We ran HSE12s on Mo₂Co₃Si Laves phase and found that its computed band gap is 0.00 eV.

When triclinic C₁₄H₁₂Cl₆Si₂ in P1̄, No. 2 (under 0.5 GPa) is calculated with PBEsol+D3(BJ), the computed band gap is 4.08 eV.

When monoclinic Bi1 Mg2 P2 Pb2 Sb1 Sr2 in Cm, No. 8 is calculated with HSE12, the computed band gap is 0.81 eV.

When orthorhombic K1 Nb1 S3 in Amm2, No. 38 is calculated with HSE06, the computed band gap is 0.46 eV.

We ran LDA on HfPtSe4 in P1 and found that its computed band gap is 0.44 eV.

When tetragonal Ag1 Pt6 Zr1 in P4/mmm, No. 123 (-1.2% equibiaxial strain in (001)) is calculated with WC, the computed band gap is 0.00 eV.

We ran GW (G0W0@HSE06) on Ba2GeSe2S2 in P21/m and found that its computed band gap is 3.52 eV.

When trigonal C1 Ga1 Mo1 Re1 in P3̄m1, No. 164 is calculated with HSE06, the computed band gap is 0.00 eV.

We ran HSE06 on monoclinic F8 Hf1 Sn2 in C2/m, No. 12 and found that its computed band gap is 5.06 eV.

When HfAuZn4 in P6/mmm is calculated with HSE12, the computed band gap is 0.00 eV.

We ran HSEsol on Sn2Ta2O7 in C2/m and found that its computed band gap is 2.57 eV.

When monoclinic Re3 S3 Se2 Te1 in Cm, No. 8 is calculated with rev-vdW-DF2, the computed band gap is 0.00 eV.